Within DFT (r2SCAN), amorphous Ga69Sn31 oxide (remark: a learned potential made the glass) is found to have a static relative permittivity ε<sub>r</sub> of 12.9. Within DFT (r2SCAN), amorphous (Al<sub>2</sub>O<sub>3</sub>)<sub>0.67</sub>(B<sub>2</sub>O<sub>3</sub>)<sub>0.33</sub> (remark: a learned potential made the glass) is found to have a static relative permittivity ε<sub>r</sub> of 7.07. amorphous Ge<sub>34</sub>Te<sub>37</sub>Se<sub>29</sub> (at.%) was studied in DFT (r2SCAN) (remark: a learned potential made the glass), where its static relative permittivity ε<sub>r</sub> equals 18.9. Within DFT (r2SCAN), amorphous SnO<sub>2</sub>–GeO<sub>2</sub> (80 mol% SnO<sub>2</sub>, 20 mol% GeO<sub>2</sub>) (remark: a learned potential made the glass) is found to have a static relative permittivity ε<sub>r</sub> of 14.9. amorphous Al<sub>0.5</sub>Y<sub>0.5</sub>O<sub>0.93</sub>N<sub>0.38</sub> was studied in DFT (r2SCAN) (remark: a learned potential made the glass), where its static relative permittivity ε<sub>r</sub> equals 14.4. amorphous (ZnO)<sub>0.56</sub>(MgO)<sub>0.26</sub>(SiO<sub>2</sub>)<sub>0.18</sub> was studied in DFT (r2SCAN) (remark: a learned potential made the glass), where its static relative permittivity ε<sub>r</sub> equals 11.2. Within DFT (r2SCAN), amorphous Ge<sub>28</sub>Se<sub>53</sub>S<sub>19</sub> (at.%) (remark: a learned potential made the glass) is found to have a static relative permittivity ε<sub>r</sub> of 7.14. Within DFT (r2SCAN), amorphous (HfO<sub>2</sub>)<sub>0.63</sub>(Ta<sub>2</sub>O<sub>5</sub>)<sub>0.185</sub>(Y<sub>2</sub>O<sub>3</sub>)<sub>0.11</sub>(La<sub>2</sub>O<sub>3</sub>)<sub>0.075</sub> (remark: a learned potential made the glass) is found to have a static relative permittivity ε<sub>r</sub> of 19.7. amorphous (Bi<sub>2</sub>O<sub>3</sub>)<sub>0.408</sub>(PbO)<sub>0.592</sub> was studied in DFT (r2SCAN) (remark: a learned potential made the glass), where its static relative permittivity ε<sub>r</sub> equals 22.5. Within DFT (r2SCAN), amorphous (SnO<sub>2</sub>)<sub>0.7</sub>(GeO<sub>2</sub>)<sub>0.3</sub> (remark: a learned potential made the glass) is found to have a static relative permittivity ε<sub>r</sub> of 12.9. Within DFT (r2SCAN), amorphous (Al<sub>2</sub>O<sub>3</sub>)<sub>0.29</sub>(HfO<sub>2</sub>)<sub>0.551</sub>(Y<sub>2</sub>O<sub>3</sub>)<sub>0.159</sub> (remark: a learned potential made the glass) is found to have a static relative permittivity ε<sub>r</sub> of 16.0. Within DFT (r2SCAN), amorphous (ZnO)<sub>0.632</sub>(SnO<sub>2</sub>)<sub>0.332</sub>(Al<sub>2</sub>O<sub>3</sub>)<sub>0.036</sub> (remark: a learned potential made the glass) is found to have a static relative permittivity ε<sub>r</sub> of 13.1. amorphous Hf65Ta22Zr13 oxide was studied in DFT (r2SCAN) (remark: a learned potential made the glass), where its static relative permittivity ε<sub>r</sub> equals 18.5. Within DFT (r2SCAN), amorphous Hf50Si34Zr16 oxide (remark: a learned potential made the glass) is found to have a static relative permittivity ε<sub>r</sub> of 12.6. amorphous Ge<sub>8</sub>Sb<sub>20</sub>Te<sub>15</sub>Se<sub>57</sub> (at.%) was studied in DFT (r2SCAN) (remark: a learned potential made the glass), where its static relative permittivity ε<sub>r</sub> equals 19.6. Within DFT (r2SCAN), amorphous ZrO<sub>2</sub>–HfO<sub>2</sub> (80 mol% ZrO<sub>2</sub>, 20 mol% HfO<sub>2</sub>) (remark: a learned potential made the glass) is found to have a static relative permittivity ε<sub>r</sub> of 22.8. amorphous (HfO<sub>2</sub>)<sub>0.643</sub>(Lu<sub>2</sub>O<sub>3</sub>)<sub>0.19</sub>(SiO<sub>2</sub>)<sub>0.167</sub> was studied in DFT (r2SCAN) (remark: a learned potential made the glass), where its static relative permittivity ε<sub>r</sub> equals 15.8. amorphous (SnO<sub>2</sub>)<sub>0.802</sub>(Ga<sub>2</sub>O<sub>3</sub>)<sub>0.07</sub>(ZnO)<sub>0.128</sub> was studied in DFT (r2SCAN) (remark: a learned potential made the glass), where its static relative permittivity ε<sub>r</sub> equals 14.6. amorphous (Al<sub>2</sub>O<sub>3</sub>)<sub>0.377</sub>(ZnO)<sub>0.29</sub>(SiO<sub>2</sub>)<sub>0.261</sub>(La<sub>2</sub>O<sub>3</sub>)<sub>0.072</sub> was studied in DFT (r2SCAN) (remark: a learned potential made the glass), where its static relative permittivity ε<sub>r</sub> equals 10.4. Within DFT (r2SCAN), amorphous Sb<sub>40</sub>Se<sub>39</sub>S<sub>21</sub> (at.%) (remark: a learned potential made the glass) is found to have a static relative permittivity ε<sub>r</sub> of 24.8. Within DFT (r2SCAN), amorphous (In<sub>2</sub>O<sub>3</sub>)<sub>0.575</sub>(SiO<sub>2</sub>)<sub>0.189</sub>(ZnO)<sub>0.157</sub>(HfO<sub>2</sub>)<sub>0.079</sub> (remark: a learned potential made the glass) is found to have a static relative permittivity ε<sub>r</sub> of 14.3. amorphous (TiO<sub>2</sub>)<sub>0.339</sub>(Y<sub>2</sub>O<sub>3</sub>)<sub>0.17</sub>(ZrO<sub>2</sub>)<sub>0.292</sub>(SiO<sub>2</sub>)<sub>0.199</sub> was studied in DFT (r2SCAN) (remark: a learned potential made the glass), where its static relative permittivity ε<sub>r</sub> equals 19.3. amorphous Ge<sub>37</sub>Si<sub>28</sub>Sb<sub>5</sub>Se<sub>30</sub> (at.%) was studied in DFT (r2SCAN) (remark: a learned potential made the glass), where its static relative permittivity ε<sub>r</sub> equals 14.3. amorphous (SnO<sub>2</sub>)<sub>0.608</sub>(In<sub>2</sub>O<sub>3</sub>)<sub>0.105</sub>(SiO<sub>2</sub>)<sub>0.199</sub>(ZnO)<sub>0.088</sub> was studied in DFT (r2SCAN) (remark: a learned potential made the glass), where its static relative permittivity ε<sub>r</sub> equals 12.7. amorphous (SiO<sub>2</sub>)<sub>0.58</sub>(MgO)<sub>0.37</sub>(ZrO<sub>2</sub>)<sub>0.05</sub> was studied in DFT (r2SCAN) (remark: a learned potential made the glass), where its static relative permittivity ε<sub>r</sub> equals 6.63. amorphous (SiO<sub>2</sub>)<sub>0.75</sub>(CaO)<sub>0.25</sub> was studied in DFT (r2SCAN) (remark: a learned potential made the glass), where its static relative permittivity ε<sub>r</sub> equals 5.90. amorphous Ge<sub>14</sub>As<sub>50</sub>Sb<sub>5</sub>Se<sub>31</sub> (at.%) was studied in DFT (r2SCAN) (remark: a learned potential made the glass), where its static relative permittivity ε<sub>r</sub> equals 14.1. amorphous (HfO<sub>2</sub>)<sub>0.674</sub>(Y<sub>2</sub>O<sub>3</sub>)<sub>0.163</sub>(ZrO<sub>2</sub>)<sub>0.163</sub> was studied in DFT (r2SCAN) (remark: a learned potential made the glass), where its static relative permittivity ε<sub>r</sub> equals 18.8. Within DFT (r2SCAN), amorphous Hf<sub>0.62</sub>La<sub>0.25</sub>Zr<sub>0.13</sub>O<sub>1.12</sub>N<sub>0.503</sub> (remark: a learned potential made the glass) is found to have a static relative permittivity ε<sub>r</sub> of 23.3. amorphous (Al<sub>2</sub>O<sub>3</sub>)<sub>0.481</sub>(ZrO<sub>2</sub>)<sub>0.4</sub>(HfO<sub>2</sub>)<sub>0.119</sub> was studied in DFT (r2SCAN) (remark: a learned potential made the glass), where its static relative permittivity ε<sub>r</sub> equals 14.1. amorphous Ta76Ti14Si10 oxide was studied in DFT (r2SCAN) (remark: a learned potential made the glass), where its static relative permittivity ε<sub>r</sub> equals 17.6. Within DFT (r2SCAN), amorphous (HfO<sub>2</sub>)<sub>0.35</sub>(ZrO<sub>2</sub>)<sub>0.32</sub>(SiO<sub>2</sub>)<sub>0.17</sub>(BaO)<sub>0.16</sub> (remark: a learned potential made the glass) is found to have a static relative permittivity ε<sub>r</sub> of 16.1.